Computed values

Q: What does B3LYP-D4/C-PCM give for the intermediate formed during Ga–As scission of Ga(OH)2(H2O)-AsH2 (GaAs model cluster) by OH⁻ in water (4 further explicit waters, etchant at 1 mol/L, hydrolysis; at this point: with the bond broken and no new group other than water on the metal)?
A: The Ga–As_LG distance (LG: leaving group) is 4.134 angstrom.

Task: estimate the ωB97M-V//ωB97X-D3(BJ) result for the electron-induced ion-pair dissociation of gaseous RuI(CO)3 into CO⁺ and RuI(CO)2⁻ (remark: not checked against measurements; unsure, as CCSD(T) disagrees).
Answer: thermochemical onset at 0 K 12.91 eV